Computed values

We ran WC on Mn₂AgAl₃ (P4/mmm) and found that its theoretical band gap Eg is 0.00 eV. We ran BEEF-vdW on Cr₃WTi₂C₆ (C2/m) (uniaxially strained by -1.5% along [010]) and found that its theoretical band gap Eg is 0.00 eV. We ran r²SCAN on MgHg₃Se₃Te (Amm2) and found that its theoretical band gap Eg is 0.00 eV. When Rn (Im-3m) (under 6 GPa pressure) is calculated with B1WC, the theoretical band gap Eg is 5.53 eV.